Calculated properties

## V2O5 in Pnma
PBE results
lattice constant a: 8.622 Å
lattice constant b: 6.505 Å
lattice constant c: 7.735 Å

## TiCoPd3Si10 in Cm, neutral vacant silicon site (VSi) (site 5 of 10), 45 atoms per supercell
PBE results
density of states within about 0.4 eV of the Fermi level: 0.422 states/eV per atom

## In4TeSe2S in P3m1
HSE06@PBE results
theoretical widest gap near the Fermi level: 0.743 eV
theoretical gap between filled and empty levels: 0.743 eV

## C16 Zr2Ni(101) slab in I4/mcm, t_film = 4.1 Å
PW91 results
density of states within about 0.2 eV of the Fermi level: 1.242 states/eV per atom

## PbSnSe2 in R-3m, (11-20) surface, 4.3 Å film
PBE results
electron affinity: 3.4 eV

## CsCrAsPTe7 in P1
LDA results
remark: doubtful: it includes the strain energy of another functional's geometry
energy of mixing from CsCrP2Te7 and CsCrAs2Te7 in the C2 structure: -0.849 meV/atom

## PbSnO2 in P4/nmm, sheet, 4 layers
PBE0@PBE results
ionization energy: 5.5 eV

## chalcopyrite CdGeAs2 in I-42d
SevenNet-l3i5 (machine-learned potential) results
volume: 26 Å³/atom